Within DD-PBE0, a neutral vacant oxygen site (next to 1 Mo) in TiV2MoO10 [P4, #75] (supercell size: 28 atoms) is found to have a computed energy gap between occupied and unoccupied states of 1.575 eV and a total magnetic moment per cell of 2 μ_B. A neutral vacant nickel site (next to 2 Au and 6 Sn) in InAuNiSn [P3m1, #156] (36-atom simulation cell, with respect to the elemental phases) was studied in GAM (remark: doubtful: it includes the strain energy of another functional's geometry), where its energy of formation equals 0.67 eV. NbSn2Se5S [Cm, #8] was studied in DFT-LDA, where its computed band gap Eg equals 0.00 eV. A neutral Al vacancy (site 2 of 3) in GaAl5P6 [R3] (48-atom cell, from the pure elements) was studied in r2SCAN meta-GGA, where its energy of formation equals 5.39 eV. Within HSE06 hybrid DFT, titanium incorporated on the vanadium sublattice in VWSn [I4/mmm, #139] (site fraction 1/10) is found to have an electronic density of states near the Fermi level (within about 0.4 eV) of 0.545 states/eV per atom. Within r2SCAN+D3(BJ), tin incorporated on the aluminum sublattice (site 1 of 3) in GaAl3N2As2 [Pm, #6] (site fraction 1/12) is found to have a substitution energy E_sub of 2.29 eV. Phosphorus incorporated on the oxygen sublattice (next to 1 Ir and 1 W) in IrWO5 [Pm, #6] (site fraction 1/20) was studied in r2SCAN+SOC, where its electronic density of states near the Fermi level (within about 0.4 eV) equals 0.291 states/eV per atom. Within PBEsol+DMFT, Pb substituting for Ru in Lu2Ru2O7 [Fd-3m] (1 in 8) is found to have a highest long-lived on-site d-electron moment in the paramagnetic (PM) phase of 1.747 μ_B and a max. d-shell μ_inst of 2.109 μ_B. Within optB88-vdW, antimony incorporated on the palladium sublattice in PdAl2 [Fm-3m, #225] (site fraction 1/16) (remark: doubtful: it includes the strain energy of another functional's geometry) is found to have a substitution energy E_sub of 1.87 eV. Within rVV10, TiSn3SAsSe6 [Pm, #6] (dopant pair: middle) is found to have an electronic density of states near the Fermi level (within about 0.4 eV) of 0.291 states/eV per atom and an E(pair) − E(isolated defects) of -0.795 eV. Within r2SCAN meta-GGA, lithium incorporated on the copper sublattice in CuAuSn [I4/mmm, #139] (site fraction 1/10) is found to have a substitution energy E_sub of -1.00 eV. Iron incorporated on the gallium sublattice in β-gallium monoselenide (site fraction 1/16) was studied in HSE12, where its computed energy gap between occupied and unoccupied states equals 0.811 eV, its total magnetic moment per cell equals 5 μ_B and its largest atomic spin magnetic moment equals 3.809 μ_B. Neutral lithium in an interstitial position in RbCrSe2 [R-3m, #166] (supercell size: 28 atoms) was studied in DFT (PBEsol), where its total magnetic moment per cell equals 22 μ_B and its largest atomic spin magnetic moment equals 3.099 μ_B. Within r2SCAN+rVV10, Nb2S9 [P-1, #2] is found to have a heat of formation of -0.78 eV per atom. Ti4SiN2 [Cmcm, #63] was studied in HSE06 hybrid DFT, where its cell volume per atom equals 11.9 Å^3/atom. Chromium incorporated on the palladium sublattice in PdSnF6 [P-31c, #163] (site fraction 1/6) was studied in r2SCAN+rVV10, where its substitution energy E_sub equals -11.57 eV. Within HSE06+D3(BJ), a neutral Se vacancy (site 2 of 5) in Ta2Sn3Se10 [P-1] (30-atom cell) (remark: doubtful: the average over energy may be far from the value at the Fermi level itself, and can even change the other way) is found to have an electronic density of states near the Fermi level (within about 0.4 eV) of 0.116 states/eV per atom. Within optPBE-vdW, neutral antisite tin on the zinc sublattice in ZnGa2SnO6 [P-3m1, #164] (40-atom simulation cell, with respect to the elemental phases) (remark: doubtful) is found to have an energy of formation of -0.41 eV. SnSi4 [C2/c, #15] was studied in r2SCAN meta-GGA, where its unit cell dimension a equals 5.652 Å, its cell length b equals 28.49 Å and its cell length c equals 3.993 Å. Within DFT (PBEsol), TaWO4 [Pmn2_1, #31] is found to have a bulk modulus B0 of 290 GPa. Sc2BiSbTe6 [Pm] was studied in SevenNet-0+D3(BJ) (machine-learned potential), where its modulus of rigidity (Hill average) equals 14.39 GPa, its aggregate Young's modulus Y (VRH) equals 38.72 GPa and its Hill-averaged Poisson ratio equals 0.346. SrMgPtGa2(100) surface [Imm2, #44] (film thickness 8.7 Å) was studied in r2SCAN meta-GGA, where its electronic density of states near the Fermi level (within about 0.2 eV) equals 0.626 states/eV per atom. A neutral vacant germanium site (site 3 of 7) in SnGe11 [Pmm2, #25] (supercell size: 24 atoms) was studied in DFT (PBEsol), where its electronic density of states near the Fermi level (within about 0.4 eV) equals 0.220 states/eV per atom. Within PET-OMat-S (machine-learned potential), Fe2Ni3Al3 [Amm2, #38] is found to have a heat of formation of -0.45 eV per atom. A (001) film of HfGe (about 10 Å thick, with Si for the outermost Ge) was studied in DFT (PBEsol), where its electronic density of states near the Fermi level (within about 0.2 eV) equals 0.311 states/eV per atom. Within DFT-LDA, aluminum incorporated on the zinc sublattice (4-fold site) in Sr3Cu3Zn8 [Immm, #71] (with 6.25% aluminum) is found to have an electronic density of states near the Fermi level (within about 0.4 eV) of 0.436 states/eV per atom. Within DFT-LDA, lead incorporated on the iron sublattice (next to 4 Fe and 4 Si) in D03 triiron silicide (site fraction 1/24) is found to have an electronic density of states near the Fermi level (within about 0.4 eV) of 0.978 states/eV per atom, a spin polarization around the Fermi energy of 1.19 %, a total magnetic moment per cell of 37.46 μ_B and a largest atomic spin magnetic moment of 2.478 μ_B. Germanium incorporated on the indium sublattice (next to 3 Cu, 6 In and 2 Ni) in NiCuIn3 [P3m1, #156] (site fraction 1/18) was studied in PBEsol+DMFT, where its highest long-lived on-site d-electron moment in the paramagnetic (PM) phase equals 0.048 μ_B and its max. d-shell μ_inst equals 0.946 μ_B. Within HSE06 hybrid DFT, Hf2ZrCN2(010) surface [Immm, #71] (film thickness 11.4 Å) is found to have a WF of 2.31 eV. Within DFT (PBEsol), Sn2PbCd2S5 [C2/m, #12] (remark: doubtful: the cell and its end members may not have kept one structure) is found to have an excess enthalpy over a mechanical mixture of C2/m Pb3Cd2S5 and C2/m Sn3Cd2S5 of 0.227 meV per atom. Iodine incorporated on the sulfur sublattice (5-fold site) in Y2OS2 [P2_1/c, #14] (site fraction 1/16) was studied in HSE06 hybrid DFT, where its computed largest Eg near the Fermi energy equals 2.934 eV, its computed energy gap between occupied and unoccupied states equals 0.542 eV, its total magnetic moment per cell equals 1 μ_B and its largest atomic spin magnetic moment equals 0.090 μ_B. HfZr2N(100) surface [Cmc2_1, #36] (film thickness 4.8 Å) was studied in r2SCAN meta-GGA, where its mean NN distance equals 2.128 Å, its separation of the film's two opposite outermost atomic planes equals 3.093 Å and its separation of the closest pair of atoms equals 2.021 Å.